Calculated properties

LDA predicts that tetragonal Ca5PdCu4 [P4/mmm, #123] has an atomic volume of 20.2 Å³/atom. MS-B86bl gives monoclinic NbZr5N5 [C2/m, #12] a DOS near EF (about ±0.4 eV) of 0.421 states/eV per atom. PET-OMat-S (machine-learned potential) predicts that orthorhombic Hg3GeS2Se2 [Cmmm, #65] (remark: without LO-TO splitting) has a highest phonon wavenumber at q = 0 (without LO–TO splitting) of 179 cm⁻¹. rVV10 gives trigonal VTe2 [P-3m1, #164] (remark: doubtful: the cell is unstable against strain in DFT) a bulk modulus B of 36 GPa. r²SCAN gives Ti2Ir3Ru3 [P-3m1] an atomic volume of 14.2 Å³/atom. r²SCAN+rVV10 gives trigonal La2Co2ZnCd [P-3m1, #164] (remark: doubtful: a missing or small moment may come from starting with too little spin, or none) a DOS near EF (about ±0.4 eV) of 0.941 states/eV per atom. PBEsol+DMFT predicts that rhombohedral ZrVFe3Co [R3m, #160] has a calculated band-gap energy of 0.00 eV. r²SCAN gives tetragonal Sr2TiPtO6 [I4/m, #87] a formation energy of -2.62 eV atom⁻¹. r²SCAN gives Hf5MoIr4 [P4/mmm] a crystal density of 16.65 g/cm^3, an average nearest-neighbour interatomic distance of 2.807 Å, a unit-cell parameter a of 3.328 Å, a unit cell dimension c of 15.82 Å and an avg. NN distance at the Ir site (8 neighbors) of 2.837 Å. vdW-DF2 gives orthorhombic Zr8Co3Cu [C222, #21] (-0.5% (010) biaxial strain) an atomic volume of 19.6 Å³/atom. LDA gives tetragonal Co2WAl3 [P-4m2, #115] a DOS near EF (about ±0.2 eV) of 0.944 states/eV per atom. PBEsol gives RhAgCuAl5 [P3m1] an atomic volume of 15.4 Å³/atom. r²SCAN predicts that orthorhombic Ba4AgYO6 [Cmcm, #63] (under 20 GPa pressure) has an atomic volume of 15.7 Å³/atom. rVV10 predicts that monoclinic IrSnSe4 [P2/m, #10] has a formation energy of -0.32 eV atom⁻¹. vdW-DF-C09 gives WCl6 [R-3] a hole effective mass mh* harmonically averaged over directions of 0.993 m₀. BEEF-vdW gives WTe3 [Cmcm] (+1.8% shear strain between [001] and [100]) a DOS near EF (about ±0.2 eV) of 0.406 states/eV per atom, an E_strain of 1.429 meV per atom and a τ of 0.941 GPa. GAM gives Mg2V3O8 [C2/m] a maximum site-projected spin moment of 1.017 Bohr magnetons. PBEsol gives orthorhombic PdRu5Ge3 [Amm2, #38] a crystal density of 10.74 g/cm^3, an average nearest-neighbour interatomic distance of 2.427 Å, a unit-cell parameter a of 3.801 Å, a unit-cell parameter b of 11.05 Å, a unit cell dimension c of 6.105 Å and an average distance from the Ru site to its first coordination shell of 2.656 Å. LDA gives orthorhombic PtGeF4 [Pmn21, #31] (same cell size and shape as NiGeF4) a DOS near EF (about ±0.4 eV) of 0.487 states/eV per atom. r²SCAN predicts that tetragonal Dy2RePt3Si4 [P-4m2, #115] has a DOS near EF (about ±0.2 eV) of 0.803 states/eV per atom, a spin polarisation near the Fermi level of -56.61 % and a maximum site-projected spin moment of 4.677 Bohr magnetons. r²SCAN predicts that tetragonal Ru3Ni3GeSi5 [P4mm, #99] has a bulk modulus B of 200 GPa. SevenNet-0 (machine-learned potential) gives orthorhombic W6CoPtNi4 [Amm2, #38] (-3% (100) biaxial strain) an E_strain of 30.36 meV per atom and an average in-plane stress (σxx + σyy)/2 (tensile > 0) of -11.76 GPa. r²SCAN gives cubic Au2Pb [Fm-3m, #225] (remark: doubtful) a crystal density of 13.44 g/cm^3. PET-OMat-S (machine-learned potential) predicts that NbW2Mo4 [I4mm] has an atomic volume of 16.2 Å³/atom. MACE-MPA-0 (machine-learned potential) predicts that tetragonal Cu2BiScSe4 [I-42m, #121] has a second-order elastic constant C11 of 49.69 GPa, a second-order elastic constant C12 of 42.03 GPa, a second-order elastic constant C13 of 41.33 GPa, a second-order elastic constant C33 of 59.54 GPa and a second-order elastic constant C44 of -52.50 GPa. r²SCAN predicts that monoclinic WNiRu3 [Cm, #8] has an atomic volume of 13.5 Å³/atom. r²SCAN gives La4Ni4Ge2AsP [Imm2] (+1.6% uniaxial strain along [010]) a calculated band-gap energy of 0.00 eV. r²SCAN gives hexagonal SrAg3Al2 [P6/mmm, #191] (uniaxially strained by +1.5% along [0001]) a unit-cell parameter a of 5.762 Å, a unit cell dimension c of 4.330 Å, a crystal density of 6.204 g/cm^3, an average nearest-neighbour interatomic distance of 2.830 Å, a minimum first-shell distance around Ag of 2.730 Å and a largest Ag–ligand distance in the first coordination shell of 2.881 Å. PET-MAD-S 1.6 (machine-learned potential) gives monoclinic Nb2V2Pt [P2/m, #10] an atomic volume of 15.6 Å³/atom. TASK predicts that tetragonal W4Mo3 [I4/mmm, #139] (uniaxially strained by +1% along [110]) (remark: doubtful) has a DOS near EF (about ±0.2 eV) of 0.415 states/eV per atom. LDA predicts that orthorhombic Ta2O5 [Cmmm, #65] (initialized in the P2/m phase) (remark: doubtful: it includes the strain energy of another functional's geometry) has an energy relative to the Cmmm phase of 0.01 meV per atom. TPSS predicts that Ag2HfTeO6 [R3] has an atomic volume of 14.1 Å³/atom.